Calculated properties

r2SCAN+rVV10 gives NaBi (space group P4/mmm) a shear modulus μ of 17 GPa and an elastic modulus (E) of 43 GPa.